## perovskite CoNaF3(100), d_slab = 11.2 Å
PBEsol results
remark: not the ground state
magnetization M: 0.60 μB per atom

## CoPdAg2F6(110) [P-1, #2], d_slab = 6.4 Å
HSEsol results
magnetization M: 0.30 μB per atom

## Co2Ru3(10-10) [P-3m1, #164], d_slab = 6.8 Å
HSE06 results
magnetization M: 1.17 μB per atom

## Ti2CuAl3 [P63/mmc]
LDA results
magnetization M: 0.04 μB per atom

## Al2FeCrMg2O8 [Imm2, #44]
PBEsol results
remark: not the ground state
magnetization M: 0.54 μB per atom

## Bi2RuNaO6 [P21/c, #14]
r2SCAN results
remark: not the ground state
magnetization M: 0.30 μB per atom

## Sr2Ag2NiO2Se2 [I4/mmm], (100) surface, 4.0 Å film
PBEsol results
magnetization M: 0.17 μB per atom

## MnTiF6 [Fm-3m], (001) surface, 11.9 Å film
r²SCAN+rVV10 results
magnetization M: 0.62 μB per atom

## Os2PuSi2 [I4/mmm, #139]
PBEsol results
magnetization M: 0.99 μB per atom

## Co3B [I-42m]
HSE06 results
magnetization M: 1.24 μB per atom
experiment: Co3B (Fe3C type, Pnma): saturation moment per atom 0.84 μB (bulk magnetic measurements)

## Co6BPb2 [Fm-3m, #225]
r2SCAN results
magnetization M: 1.06 μB per atom

## VHf3 [Fm-3m, #225]
r2SCAN results
remark: doubtful: the run may have ended in a false, metastable or unconverged electronic or spin state
magnetization M: 0.00 μB per atom